DFT results

anti-CdI2-type disilver oxide
functional: DFT (LDA)
DOS within ~0.2 eV of E_F: 0.607 states/eV per atom
average Fermi velocity: 4.042 10⁵ m/s

shandite Sn₂Ni₃S₂
functional: PW91
DOS within ~0.2 eV of E_F: 0.490 states/eV per atom

hexagonal tungsten mononitride (P6̄m2)
functional: DFT (PBEsol)
DOS within ~0.2 eV of E_F: 0.489 states/eV per atom
average Fermi velocity: 7.361 10⁵ m/s
polarization-averaged intraband plasma energy: 8.543 eV
in-plane Drude plasma frequency: 8.312 eV
Drude ħω_p (c-axis component): 8.987 eV
orientationally averaged ρλ figure of merit: 5.183 10⁻¹⁶ Ω m²

HfNbTiN3 (I4mm), on the lattice of HfZrTiN3
functional: vdW-DF-cx
DOS within ~0.2 eV of E_F: 0.355 states/eV per atom

fcc platinum, pressure: 1.5 GPa
functional: DFT (LDA)
DOS within ~0.2 eV of E_F: 1.784 states/eV per atom
average Fermi velocity: 4.380 10⁵ m/s
polarization-averaged intraband plasma energy: 8.943 eV
orientationally averaged ρλ figure of merit: 3.425 10⁻¹⁶ Ω m²
observed: Pt (Fm-3m) at ambient pressure: plasma energy = 6.6 eV (300 K, infrared Drude fit)

Co₂RhMo (P4/mmm)
functional: DFT (PBEsol)
DOS within ~0.2 eV of E_F: 0.829 states/eV per atom
average Fermi velocity: 2.862 10⁵ m/s
spin polarization near E_F: 4.13 %
largest local spin magnetic moment μ_spin: 0.357 μ_B

TiC2 (P6/mmm), on the lattice of TiB2
functional: WC
DOS within ~0.2 eV of E_F: 0.404 states/eV per atom
average Fermi velocity: 6.561 10⁵ m/s

body-centered cubic elemental tantalum
functional: DFT (PBEsol)
DOS within ~0.2 eV of E_F: 1.305 states/eV per atom
average Fermi velocity: 6.128 10⁵ m/s
modulus of rigidity (Hill average): 70.37 GPa
VRH-averaged elastic modulus E: 189.8 GPa
C11: 291.1 GPa
C12: 168.5 GPa
observed: shear modulus = 68.6 GPa (bcc), Young's modulus = 186 GPa (wire), C11 = 267 GPa (bcc), C12 = 156 GPa (bcc)

D022 titanium trialuminide, (001) biaxial strain, ε = +0.75%
functional: DFT (PBEsol)
DOS within ~0.2 eV of E_F: 0.451 states/eV per atom
average Fermi velocity: 4.478 10⁵ m/s
polarization-averaged intraband plasma energy: 4.192 eV
in-plane Drude plasma frequency: 4.300 eV
Drude ħω_p (c-axis component): 3.969 eV
orientationally averaged ρλ figure of merit: 14.34 10⁻¹⁶ Ω m²

Nb2IrCu (Pmm2)
functional: DFT (PBE)
DOS within ~0.2 eV of E_F: 0.862 states/eV per atom
average Fermi velocity: 3.239 10⁵ m/s

D022 NbAl3 (I4/mmm)
functional: DFT (PBE)
DOS within ~0.2 eV of E_F: 0.138 states/eV per atom

bcc columbium
functional: DFT (PBEsol)
DOS within ~0.2 eV of E_F: 1.468 states/eV per atom
average Fermi velocity: 5.773 10⁵ m/s
modulus of rigidity (Hill average): 29.67 GPa
VRH-averaged elastic modulus E: 84.47 GPa
C11: 265.4 GPa
C12: 143.2 GPa
observed: shear modulus = 38 GPa (annealed), Young's modulus = 110 GPa (bcc, 294 K), C11 = 247 GPa (bcc), C12 = 134 GPa (cubic, single crystal, 298 K)

hexagonal tantalum diboride, [11̄00]–[0001] shear strain: +3.6%
functional: DFT (r2SCAN)
DOS within ~0.2 eV of E_F: 0.313 states/eV per atom
average Fermi velocity: 9.068 10⁵ m/s
polarization-averaged intraband plasma energy: 9.232 eV
orientationally averaged ρλ figure of merit: 5.830 10⁻¹⁶ Ω m²
strain energy per atom: 8.350 meV per atom
τ_shear: 8.067 GPa

SrZn2Sb2 (P-3m1)
functional: DFT (LDA)
remark: doubtful
DOS within ~0.2 eV of E_F: 0.043 states/eV per atom

CuPt₃ (Pm3̄m), fixed Au₃Cu cell
functional: DFT (r2SCAN)
remark: doubtful
DOS within ~0.2 eV of E_F: 0.935 states/eV per atom

Sb₂GaP₂As (I4̄m2)
functional: DFT (PBEsol)
DOS within ~0.2 eV of E_F: 0.240 states/eV per atom

AuScGe (P6₃mc), (0001) plane strained biaxially by -4.5%, remaining dimensions unchanged
functional: DFT (r2SCAN)
remark: doubtful
DOS within ~0.2 eV of E_F: 0.148 states/eV per atom

WTaSi₄ (Cmmm)
functional: DFT (PBEsol)
DOS within ~0.2 eV of E_F: 0.234 states/eV per atom
polarization-averaged intraband plasma energy: 4.317 eV
orientationally averaged ρλ figure of merit: 17.74 10⁻¹⁶ Ω m²

Al₂CuRh (P4/mmm)
functional: DFT (PBEsol)
DOS within ~0.2 eV of E_F: 0.291 states/eV per atom
average Fermi velocity: 7.396 10⁵ m/s
modulus of rigidity (Hill average): 73.27 GPa
VRH-averaged elastic modulus E: 191.7 GPa
C11: 229.7 GPa
C12: 131.6 GPa

hcp metallic silver, uniaxially strained by +2% along [11̄00]
functional: DFT (PBE)
DOS within ~0.2 eV of E_F: 0.287 states/eV per atom
average Fermi velocity: 12.98 10⁵ m/s

hexagonal WC (P-6m2)
functional: DFT (r2SCAN)
DOS within ~0.2 eV of E_F: 0.135 states/eV per atom

WSi (Pm3̄m)
functional: DFT (PBE)
DOS within ~0.2 eV of E_F: 1.097 states/eV per atom
average Fermi velocity: 4.547 10⁵ m/s

SnAg (P3̄m1), fixed AgAl cell
functional: BLYP
remark: doubtful
DOS within ~0.2 eV of E_F: 0.378 states/eV per atom
average Fermi velocity: 9.936 10⁵ m/s

CsCl-type AgCd, fixed MgAg cell
functional: LAK
DOS within ~0.2 eV of E_F: 0.248 states/eV per atom
average Fermi velocity: 15.03 10⁵ m/s
modulus of rigidity (Hill average): 25.31 GPa
VRH-averaged elastic modulus E: 69.96 GPa
C11: 106.5 GPa
C12: 94.92 GPa